Computed values

a Ge vacancy near the interface of SiO2 on relaxed Si0.25Ge0.75(001) (9.0 Å into the Si0.25Ge0.75 from interface 2, at a site bonded to 3 Ge + 1 Si) was studied in HSE06 hybrid DFT (remark: one site in one model; one charge is only metastable; not converged with the cell's size; this method missed its lab check), where its defect transition level above the valence band of Si$_{0.25}$Ge$_{0.75}$ for charge -2 → -3, without lattice relaxation after the transition equals 1.05 eV, its relaxation energy after the vertical transition from charge -2 to -3 equals 0.18 eV, its defect transition level above the valence band of Si$_{0.25}$Ge$_{0.75}$ for charge -3 → -2, without lattice relaxation after the transition equals 0.76 eV, its relaxation energy after the vertical transition from charge -3 to -2 equals 0.11 eV and its ΔQ (-2/-3) equals 3.2 amu^½ Å.